revM06 predicts that ZnN3 (P21/c) (on the lattice of HgN3) (remark: doubtful: a control may not isolate what it is meant to, or may not be quite as described) has a theoretical band gap of 4.82 eV.